DFT results

| formula | symmetry | theory | r2SCAN superconducting critical temperature from the anisotropic Eliashberg equations [K] |
|---|---|---|---|
| MgCuGe | P4/nmm, No. 129 | anisotropic Eliashberg theory in r2SCAN | 0.0 |
| L21 ScCu2Al | - | anisotropic Eliashberg theory in r2SCAN | 0.0 |